Simulation summary

At the transition-state theory on r²SCAN+rVV10 level, the etch step (*O)SiF3 + H2S(g) → *OH + SiF3(SH)(g) (H2S breaking the last Si-O back bond; once the site has reacted with 2 HF) on a-SiO2 surface with OH coverage of 4.1 nm⁻² (at the Si that starts bonded to F at 1.56, F at 1.57, F at 1.57 and O at 1.60 Å, whose 1.60 Å bond breaks, 1.45 nm² cell) (remark: this method missed its lab check on barriers; one patch of a glass that a learned potential made; one site of one small amorphous model; the surface is metastable, as it has a lower form) shows a log10 of the rate of passage through the TS in s⁻¹ per free site from the gas-phase reactant at 1 Torr and 25 °C of -16.5, a log10 of the rate of passage through the TS in s⁻¹ per free site from the gas-phase reactant at 1 Torr and 250 °C of -8.7, a log10 of the rate of passage through the TS in s⁻¹ per free site from the gas-phase reactant at 1 Torr and 600 °C of -4.3, a log base 10 of the per-second reaction rate constant of the adsorbed species at 25 °C of -13.1, a log base 10 of the per-second reaction rate constant of the adsorbed species at 250 °C of -2.6 and a log base 10 of the per-second reaction rate constant of the adsorbed species at 600 °C of 2.9. According to transition-state theory on HSE06-D3(BJ)//r²SCAN+rVV10 with a CCSD(T) cluster correction, the etch step (*N)2(*NH)Si(OH) + HCOOH(g) → (*N)(*NH)Si(OCHO)(OH) + *NH (HCOOH breaking the Si-N back bond (to *N)) on β-phase Si3N4 (0001) surface functionalized with NH2 at 6.0 groups/nm² and NH at 6.0 groups/nm² (1.50 nm² cell) (remark: r2SCAN+rVV10 missed its lab check on barriers; a higher saddle may lie on the way) has a log10 of the rate of passage through the TS in s⁻¹ per free site from the gas-phase reactant at 1 Torr and 25 °C of -21.9, a log10 of the rate of passage through the TS in s⁻¹ per free site from the gas-phase reactant at 1 Torr and 250 °C of -12.2, a log10 of the rate of passage through the TS in s⁻¹ per free site from the gas-phase reactant at 1 Torr and 600 °C of -6.8, a log base 10 of the per-second reaction rate constant of the adsorbed species at 25 °C of -21.3, a log base 10 of the per-second reaction rate constant of the adsorbed species at 250 °C of -6.9 and a log base 10 of the per-second reaction rate constant of the adsorbed species at 600 °C of 0.8. According to transition-state theory on ωB97M-V//r²SCAN+rVV10, the reaction SiH4(g) + Cl* → H* + SiH3Cl(g) (exchange with a surface group; the two bonds swap partners) at a surface Si atom on Cl-terminated Si(001)-(2×1) under +1.5% in-plane strain (2.44 nm² cell) (remark: not checked against measurements) has a log rate (base 10, s⁻¹ per free site) with the gas at 1 Torr as the initial state, at 400 °C of -8.3, a log rate (base 10, s⁻¹ per free site) with the gas at 1 Torr as the initial state, at 600 °C of -5.7, a log rate (base 10, s⁻¹ per free site) with the gas at 1 Torr as the initial state, at 800 °C of -4.0 and a log rate (base 10, s⁻¹ per free site) with the gas at 1 Torr as the initial state, at 1000 °C of -2.8. According to transition-state theory on HSE06-D3(BJ)//r²SCAN+rVV10, the reaction SiH2Cl2(g) → SiH2Cl* + Cl* (dissociative adsorption) at the two atoms of one dimer (bare Si and bare Si) on H-passivated Si(001)-2×1, except at the reaction site, with a single P atom in the closest non-bonded top-layer site of the same type (no H on P, 2.36 nm² cell) (remark: r2SCAN+rVV10 missed its lab check on barriers) has a log rate (base 10, s⁻¹ per free site) with the gas at 1 Torr as the initial state, at 400 °C of 4.5, a log rate (base 10, s⁻¹ per free site) with the gas at 1 Torr as the initial state, at 600 °C of 3.8, a log rate (base 10, s⁻¹ per free site) with the gas at 1 Torr as the initial state, at 800 °C of 3.4 and a log rate (base 10, s⁻¹ per free site) with the gas at 1 Torr as the initial state, at 1000 °C of 3.2.